InGaZnO4 in the amorphous phase, In atom (neighbours O at 2.09, 2.14, 2.20, 2.28 and 2.31 Å; H at 1.83 Å; nearest metal Zn at 3.00 Å; 1.83 Å from the defect) at an O vacancy holding one H (charge -1; as H on metal; the missing O was bonded to 3 In and 1 Zn; nearest metals Zn at 1.7 Å, In at 2.0 Å, In at 2.3 Å, In at 2.3 Å and Zn at 3.0 Å) by LAK ΔSCF on r2SCAN geometries (remark: not checked against measurements; a learned potential made the glass; it may ionize in a larger cell; metals trap two of the electrons, and in HSE06 such forms are almost never as stable as charge +1; without the cell's charged background, about 0.2 eV higher per unit of positive charge) -> In 3d BE shift vs. mean In BE of the defect-free film -0.31 eV